| Compound | Symmetry | Theory | Remark | Mixing enthalpy with respect to P2/m WMo3 and P2/m WCo3 [meV atom⁻¹] |
|---|---|---|---|---|
| W2Co5Mo | Cmmm | GGA-PBE | doubtful: it includes the strain energy of another functional's geometry | 3.873 |